Computed values

According to DFT-LDA, Ni3Zn3Pb2 [Pmm2] (remark: doubtful: it includes the strain energy of another functional's geometry) has a formation energy of 0.11 eV/atom.
At the PET-OMat-S (machine-learned potential) level, TaSiC₂ [P3m1, trigonal] shows a formation energy of 0.02 eV/atom.
At the GGA-PBEsol level, AlGaNP [P3m1, trigonal] shows a formation energy of -0.52 eV/atom.
According to DFT-LDA, the lithium scandium fluoride LiScF₄ [R-3m, rhombohedral] has a formation energy of -3.75 eV/atom.
According to MACE-MPA-0 (machine-learned potential), Pb₃S₂Te [I4/mmm, tetragonal] has a formation energy of -0.45 eV/atom.
At the GGA-PBE level, Na₆STeCl₂ [C2, monoclinic] shows a formation energy of -1.23 eV/atom.
At the r²SCAN level, intermetallic YPt₅ [P6/mmm, hexagonal] (remark: doubtful: it includes the strain energy of another functional's geometry) shows a formation energy of -0.73 eV/atom.
According to GGA-PBEsol, HfTaN2 [P-6m2] has a formation energy of -1.46 eV/atom.
At the r²SCAN level, the strontium niobium titanium oxide Sr₂NbTiO₆ [I4/m, tetragonal] shows a formation energy of -3.31 eV/atom.
According to LAK, TiSiO4 [F-43m] (remark: doubtful: it includes the strain energy of another functional's geometry) has a formation energy of -3.14 eV/atom.
According to MACE-MPA-0 (machine-learned potential), the tantalum tungsten carbide Ta₃WC₄ [C2/m, monoclinic] (C2/m ordering, 46% unlike pairs) has a formation energy of -0.44 eV/atom.
According to PET-OMat-S (machine-learned potential), L10 MnGa [P4/mmm] has a formation energy of -0.15 eV/atom.
According to GGA-PBEsol, Cu₃Al₃InSc₂O₁₂ [Cm, monoclinic] has a formation energy of -2.25 eV/atom.
At the PW91 level, PtZrGeSi [Pm, monoclinic] (remark: doubtful: it includes the strain energy of another functional's geometry) shows a formation energy of -0.52 eV/atom.
According to RPBE, HfNb3 [P-6m2] has a formation energy of 0.28 eV/atom.
According to GGA-PBEsol, the cadmium fluoride CdF₂ [P4₂/mnm, tetragonal] has a formation energy of -2.13 eV/atom. Measurements on CdF2 (C1 (fluorite), Fm-3m) find a formation enthalpy of -700.4 kJ/mol (298.15 K).
At the WC level, InGaPAs [Pmm2] shows a formation energy of -0.26 eV/atom.
At the RPBE level, ordered SrZr₀.₅Hf₀.₅O₃ [I4/m, tetragonal] (remark: doubtful: it includes the strain energy of another functional's geometry) shows a formation energy of -3.13 eV/atom.
According to r²SCAN+rVV10, ordered ZrS₁.₅Se₀.₅ [Cm, monoclinic] (remark: doubtful: it includes the strain energy of another functional's geometry) has a formation energy of -1.58 eV/atom.
According to GGA-PBEsol, NbTa₂PAs₂ [Pm, monoclinic] has a formation energy of -0.29 eV/atom.
According to revTPSS, Ru3NiGeSi3 [Pm] (remark: doubtful: it includes the strain energy of another functional's geometry) has a formation energy of -0.57 eV/atom.
At the r²SCAN level, TaLaP₂I₂ [R-3m, rhombohedral] (remark: doubtful: it includes the strain energy of another functional's geometry) shows a formation energy of -0.38 eV/atom.
At the revPBE level, the lead lanthanum tantalum oxide Pb₂LaTaO₆ [C2/m, monoclinic] (remark: doubtful: it includes the strain energy of another functional's geometry) shows a formation energy of -2.19 eV/atom.
At the GGA-PBEsol level, PbSiGe2 [R3m] shows a formation energy of 0.23 eV/atom.